Calculated properties

Co substituting for Al at the Σ5 (310)[001] symmetric tilt grain boundary in θ-CuAl2 (substituting for Al 2.2 Å from the boundary plane, one solute atom per 0.91 nm²) was studied in DFT-r2SCAN (remark: not checked against measurements), where its E_seg vs. substitutional solute in bulk CuAl2 (E_seg < 0: segregation favored) equals -0.13 eV.